Simulation summary

Calculations on Mn₄Al₅Si₃ in P4mm with r²SCAN yield a net moment of 0.00 μB/atom. Calculations on Mn₄NiSb₅ in P6̄m2 with r²SCAN yield a volume of 20.7 Å³/atom. Calculations on RbCeGa₈ in I4₁/amd with r²SCAN yield an energy of formation of -0.33 eV/atom. Calculations on BaSrCe₂O₆ in Pmn2₁ with r²SCAN yield a density of 6.03 g/cm³, an energy above competing phases of 18 meV/atom and a cohesive energy of 6.30 eV/atom.